Computed values

At the RPBE level, the (100) surface plane of rock-salt hafnium nitride [Fm-3m, No. 225] shows an adsorption energy of whole CO in RPBE of -0.87 eV.
At the RPBE level, the (0001) surface plane of Hf<sub>2</sub>Zr<sub>3</sub>N<sub>4</sub> [P-3m1, No. 164] shows an adsorption energy of whole CO in RPBE of -2.83 eV.